Calculated properties

zinc blende CdTe, lead substitutional on cadmium, dopant-favourable growth limit, (Δμ_Pb, Δμ_Cd) = (-0.97, -1.03) eV with respect to the elements by r2SCAN+rVV10 with HSE06 band edges (remark: not checked against measurements) → defect formation energy ΔHD,q (q = +2, EF = EV) 0.40 eV, defect formation energy ΔHD,q (q = +1, EF = EV) 0.42 eV, defect formation energy ΔHD,q (q = 0, EF = EV) 0.96 eV, defect formation energy with EF halfway between the VBM and CBM 0.96 eV